First-principles data

A Cl substitutional on O (next to 2 Hf and 1 Sn) in HfO4Sn (space group Cmmm) (substitution level 1/16) was studied in SevenNet-0 (machine-learned potential), where its substitution energy equals 3.58 eV.

The (001) surface of NaSi2 (space group P4132) (8.0 Å film) was studied in PBEsol, where its average nearest-neighbor distance equals 2.570 Å, its film thickness measured between the outermost atomic centers equals 7.683 Å and its minimum atomic pair distance r_min equals 2.364 Å.

A neutral Zn vacancy defect in Mg3O4Zn (space group R-3m) (32-atom supercell, elemental reference states) was studied in SevenNet-l3i5 (machine-learned potential), where its defect formation enthalpy ΔH_f equals 4.62 eV.

An O substitutional on N (next to 4 Sc and 2 Y) in N2ScY (space group P4/mmm) (substitution level 1/16) was studied in LDA (VWN), where its calculated energy of the lowest unoccupied state relative to the highest occupied state equals 0.000 eV.

Within r2SCAN+rVV10, an Au substitutional on Rh in CoRh (space group R-3m) (substitution level 1/16) is found to have a density of states within about 0.4 eV of the Fermi energy of 0.960 states/eV per atom, a spin polarization near E_F of -54.97 % and a largest on-site spin moment of 2.189 μB.

Within PBE+U, a two-dimensional structure of CuO2Sn (space group P4mm) (3 layers thick) is found to have a WF of 5.22 eV.

Sb substituting for Se (site 4 of 5) in HfTi4Se10 (space group P-3m1) (10% Sb) was studied in PBE+D3(BJ), where its a equals 3.512 Å, its c equals 29.95 Å, its avg. dopant–NN distance (3 neighbors) equals 2.890 Å and its relative variation of the volume per atom equals 0.677 %.

Within PBEsol, the (10-10) surface of Ti2Ga (space group P63/mmc) (15.5 Å film) is found to have an average nearest-neighbor distance of 2.593 Å, a film thickness measured between the outermost atomic centers of 14.24 Å and a minimum atomic pair distance r_min of 2.549 Å.

The (11-20) face of SSeZn2 (space group P3m1) (slab thickness = 3.9 Å) was studied in PBE0+D3(BJ)-ATM, where its ionization potential (IP) equals 7.17 eV.

Within SevenNet-l3i5 (machine-learned potential), TeMoO6 (space group P4mm) is found to have a mean atomic volume of 14.3 Å3/atom.

Within PBEsol, a Ga substitutional on Si in 2H-silicon carbide (-0.75% (0001) epitaxial strain, dopant fraction 1/18) is found to have a substitution energy of 2.59 eV.

Within PBEsol, the (100) face of NdRh2Si2 (space group I4/mmm) (slab thickness = 8.0 Å) is found to have a γ_surf of 2.01 J/m^2.

Within PBEsol, AsP3Sn2Zn2 (space group C2) is found to have a calculated energy gap of 0.55 eV.

The (100) surface of HfTiMo2Si4 (space group C2/m) (6.3 Å film) was studied in PBEsol, where its density of states within about 0.2 eV of the Fermi energy equals 0.676 states/eV per atom.

A neutral Sc-on-Y antisite in Y2Sc2AlN5 (space group R-3m) (30-atom cell, from the pure elements) was studied in PET-OMat-S+D3(BJ) (machine-learned potential), where its defect formation enthalpy ΔH_f equals -0.60 eV.

The (100) face of tetragonal perovskite strontium hafnate (slab thickness = 8.6 Å) was studied in PBEsol, where its average nearest-neighbor distance equals 2.102 Å, its film thickness measured between the outermost atomic centers equals 7.625 Å and its minimum atomic pair distance r_min equals 1.922 Å.

The (001) face of rock-salt scandium nitride (space group Fm-3m) (slab thickness = 6.8 Å) was studied in r²SCAN, where its ionization potential (IP) equals 3.66 eV.

GeLaSi (space group F222) was studied in PBEsol, where its calculated energy gap equals 0.00 eV.

A two-dimensional structure of Sb5Sc3Te12 was studied in RPBE (remark: doubtful), where its ionization potential (IP) equals 5.00 eV.

yttrium orthoaluminate (space group R-3c) was studied in LAK, where its E_form equals -3.64 eV/atom. Experiment gives YAlO3 (perovskite, Pnma) a formation enthalpy of -1813.4 kJ/mol (298 K).

A neutral Zn vacancy (site 3 of 5) in CdZn5S3Se3 (space group P3m1) (36-atom cell, from the pure elements) was studied in PET-OMat-S (machine-learned potential), where its defect formation enthalpy ΔH_f equals 3.61 eV.

A Ga substitutional on Ni in F4MnNi (space group Cmmm) (substitution level 1/4) was studied in PBEsol, where its a equals 6.734 Å, its cell parameter along the b axis equals 6.666 Å, its c equals 3.219 Å, its avg. dopant–NN distance (6 neighbors) equals 1.913 Å and its relative variation of the volume per atom equals 2.335 %.

Ga2InN3 (space group P3m1) was studied in PBEsol, where its a equals 3.293 Å and its c equals 16.22 Å.

A neutral Hf vacancy defect in CHf2N2Ti (space group P-3m1) (24-atom supercell, elemental reference states) was studied in PET-OMat-S (machine-learned potential), where its defect formation enthalpy ΔH_f equals 5.22 eV.

A neutral Ga vacancy defect (site 3 of 6) in AsGa6P5 (space group Cm) (supercell size: 36 atoms) was studied in PBE, where its calculated maximum gap around the Fermi energy equals 0.246 eV.

Within r2SCAN+rVV10, the (110) face of α-gadolinium dicarbide (slab thickness = 10.4 Å) (remark: not the ground state) is found to have a density of states within about 0.2 eV of the Fermi energy of 0.296 states/eV per atom, a spin polarization near E_F of -10.56 % and a largest on-site spin moment of 6.772 μB.

Within PBEsol, a sheet of GaS is found to have an electron affinity (EA) of 3.84 eV.

A neutral Cs antisite on the Rb site in Cl6CsRbSn (space group F-43m) (36-atom supercell, elemental reference states) was studied in PBEsol, where its defect formation enthalpy ΔH_f equals -0.21 eV.

The (10-10) face of chromium(III) fluoride (space group R-3c) (slab thickness = 5.7 Å) was studied in PBEsol, where its ionization potential (IP) equals 6.27 eV.

The (0001) face of α-quartz germanium dioxide (space group P3_121) (slab thickness = 7.7 Å) was studied in PW91, where its ionization potential (IP) equals 8.11 eV.

Within HSE06@PBE, the (110) face of chalcopyrite cadmium tin phosphide (slab thickness = 4.2 Å) is found to have a calculated smallest direct gap of 2.084 eV. Experiment gives bulk CdSnP2 (chalcopyrite, I-42d) a band gap of 1.17 eV (direct, lowest interband transition A).

Within HSE03, a Zn substitutional on Ga (next to 1 Ga and 3 Se) in Ga2SSe (space group P-6m2) (substitution level 1/16) is found to have a calculated maximum gap around the Fermi energy of 1.167 eV and a calculated energy of the lowest unoccupied state relative to the highest occupied state of 0.000 eV.